Computed values

(110)-oriented elpasolite Cs<sub>2</sub>NaInCl<sub>6</sub> surface, 14.8 Å thick
functional: PBEsol+D3
remark: doubtful: it includes the strain energy of another functional's geometry
surface energy γ: 0.37 J/m2

(10-10)-oriented Ge1 Ru1 Sc1 surface in #189, 17.8 Å thick
functional: r2SCAN
remark: doubtful: it includes the strain energy of another functional's geometry
surface energy γ: 2.06 J/m2

Cd3SSe2 in Immm, (001) surface, 11.8 Å film
functional: r2SCAN
surface energy γ: 0.55 J/m2

(100)-oriented Fe1 Pd3 surface in #59, 6.7 Å thick
functional: MEAM (force field)
remark: doubtful: the cell isn't fully relaxed
surface energy γ: 1.69 J/m2

ZnPt in P213, (001) surface, 4.9 Å film
functional: PET-OMat-S (machine-learned potential)
surface energy γ: 1.13 J/m2

(11-20)-oriented wurtzite AlP surface in #186, 3.9 Å thick
functional: PET-OMAD-S+D3(BJ) (machine-learned potential)
surface energy γ: 1.08 J/m2

FeSb2 in Pnnm, (010) surface, 12.9 Å film
functional: SevenNet-l3i5 (machine-learned potential)
surface energy γ: 0.71 J/m2

TaW2 in P-3m1, (10-10) surface, 3.9 Å film
functional: EAM (force field)
surface energy γ: 2.88 J/m2